Cu3PSSe3 (#8) by r²SCAN → hole effective mass (harmonic mean over directions) 0.286 m₀, G_H 31.60 GPa, polycrystalline Young's modulus (Hill) 83.17 GPa, Hill-averaged Poisson ratio 0.316, speed of sound (longitudinal, polycrystalline) 4.750 km s⁻¹
NbRu2Al (#123), P4/mmm site ordering, fraction of unlike pairs = 33% by PET-OMat-S (machine-learned potential) → ΔE vs. Fm-3m order 65.94 meV/atom
La8P2Te4SeS (#12) by r²SCAN → volume 30.7 Å³ per atom
GaCoF6 (#148), +0.75% strain applied along the [0001] axis by HSE06 → net magnetization 0.50 μB per atom
LiTaRhTl (#216) by vdW-DF-C09 → E_form -0.08 eV per atom
B5H9 (I4mm) by r2SCAN+D3(BJ) → E_form -0.04 eV per atom
Ta3Ru (Pm-3n) by AM05 → volume 16.6 Å³ per atom
NiPdIn2 (Pmm2), -1% biaxial strain in the (001) plane by PBEsol → near-Fermi-level density of states (DOS, window half-width ≈ 0.4 eV) 0.404 states/eV per atom, strain energy 2.119 meV/atom, direction-averaged in-plane stress σ_ip (positive for tension) -2.156 GPa